{"compound": "hexagonal Mg3RuPd2Ga3", "space_group": "P-62m, #189", "method": "r2SCAN meta-GGA", "optical dielectric constant (real part, 633 nm)": -7.6, "ε_2 at 633 nm": 15}